First-principles data

| compound | space group | case | method | E_vac − EF [eV] |
|---|---|---|---|---|
| V3GeN | Cmcm | (110) surface, 5.7 Å film | DFT (r2SCAN) | 3.93 |